Compound; Space group; System; Functional; Average volume per atom [Å3/atom]
VNiH3; Cmcm; without spin polarization; r²SCAN; 6.5